Computed values

LiTb2Co5B2 (space group P4/mbm) was studied in PBE, where its formation energy from the elements equals -0.19 eV per atom.
Within MACE-MPA-0 (machine-learned potential), Mg2STe (space group Pmc21) is found to have a formation energy from the elements of -1.14 eV per atom.
Within PBEsol, IrPtCo3Al5 (space group P4mm) is found to have a formation energy from the elements of -0.75 eV per atom.
Within TPSS, Hg2Cd2S3Te (space group No. 99) is found to have a formation energy from the elements of -0.22 eV per atom.
Within PBEsol, AuAgC4P4 (space group No. 13) is found to have a formation energy from the elements of 1.29 eV per atom.
BiAsTe3 (space group No. 160) was studied in PET-OMAD-S+D3(BJ) (machine-learned potential), where its formation energy from the elements equals -0.11 eV per atom.
Within PBEsol, K2TcFCl5 (space group No. 107) is found to have a formation energy from the elements of -1.48 eV per atom.
MnFe3Te4 (space group No. 111) was studied in PET-OMat-S (machine-learned potential), where its formation energy from the elements equals 0.09 eV per atom.
NbNi8 (space group I4/mmm) was studied in BEEF-vdW (remark: doubtful: it includes the strain energy of another functional's geometry), where its formation energy from the elements equals -0.11 eV per atom.
Mn2FeCoNi2 (space group No. 156) was studied in RPA@PBEsol (remark: doubtful: it includes the strain energy of another functional's geometry), where its formation energy from the elements equals -0.01 eV per atom.
Within HSE06, Ba2CaF6 (space group I4/mmm) is found to have a formation energy from the elements of -3.95 eV per atom.
NbAu7 (space group No. 225) was studied in WC, where its formation energy from the elements equals 0.14 eV per atom.
Within r²SCAN, V3Co4Si (space group No. 47) is found to have a formation energy from the elements of -0.29 eV per atom.
Within HSE06, Hf2Mo3 (space group No. 166) is found to have a formation energy from the elements of -0.02 eV per atom.
Within PBEsol, Nb2MnIn (space group P4/mmm) is found to have a formation energy from the elements of -0.03 eV per atom.
Within LAK, Ba4Hf3O10 (space group No. 139) (remark: doubtful: it includes the strain energy of another functional's geometry) is found to have a formation energy from the elements of -3.66 eV per atom.
Within N12, MgNbFeAl (space group F-43m) is found to have a formation energy from the elements of -0.07 eV per atom.
TlZnSbBr6 (space group No. 149) was studied in LDA (remark: doubtful: it includes the strain energy of another functional's geometry), where its formation energy from the elements equals -0.96 eV per atom.
Within rev-vdW-DF2, Hf5SSe4Te5 (space group No. 156) is found to have a formation energy from the elements of -1.11 eV per atom.
Within HSE06+D3(BJ), Li2Bi2ZrO4Se2 (space group No. 139) (remark: doubtful: it includes the strain energy of another functional's geometry) is found to have a formation energy from the elements of -1.83 eV per atom.
Within LDA, ZrS (space group No. 186) is found to have a formation energy from the elements of -1.30 eV per atom.
Within HSE06, Cs5AuAs2 (space group No. 166) is found to have a formation energy from the elements of -0.43 eV per atom.
BaSr2SnO (space group P4/mmm) was studied in BLYP, where its formation energy from the elements equals -1.64 eV per atom.
Mn7LiCu4 (space group No. 25) was studied in PBEsol (remark: doubtful), where its formation energy from the elements equals 0.21 eV per atom.